Calculated properties

DD-PBE0 on HSE06 geometries predicts that Si on Ga's site next to interstitial N in wurtzite GaN (space group P63mc) (charge +1, spin 1/2, about Cs symmetry, nucleus: Ga with 4 N at 1.96 Å, 2.9 Å from the atom with the most spin) (remark: the isotropic part lacks core polarization) has a ⁶⁹Ga isotropic hyperfine coupling of -10.2 MHz and a b(⁶⁹Ga) (axial hf term, A∥ = a + 2b) of 0.80 MHz.

PBEsol ΔSCF on r2SCAN+rVV10 geometries predicts that a C atom (in C2H5O; bonded to 3 H and C) of reacted EtOH (split into C2H5O (on Ta) and H (on Ta)) on bare θ-TaN(0001), ending in Ta (coverage 1.12 per nm²) (remark: not checked against measurements; the surface is metastable, as it has a lower form; other products may be lower) has a core-level C 1s binding-energy shift (relative to C bonded to 3 H and C in gaseous EtOH, after adding the adsorbate-free surface's work function) of -0.71 eV.

r²SCAN gives nitrogen trapped by the niobium vacancy in niobium trialuminide (NbAl3) (space group No. 139) (N next to 5 Al) a lowest of the three local vibrational mode energies of N (host atoms fixed) of 31 meV, an energy quantum of the second-highest of the three localised nitrogen vibrations with the host held fixed of 69 meV and a highest vibrational mode energy ħω of N (host atoms fixed) of 69 meV.

HSE06+D3(BJ) gives an S vacancy with added H near the interface of h-BN on monolayer MoS2 (1.5 Å into the monolayer MoS2 from interface 1) (remark: one site in one model) a total spin moment in charge state -2 of 1 μ_B, a nearest-neighbor distance of the H atom, to Mo, charge state -2 of 1.827 Å, an IAO-based partial atomic charge on H at total charge -2 of -0.17 e and a maximum Hirshfeld spin moment on a single atom (Mo), charge state -2 of 0.67 μ_B.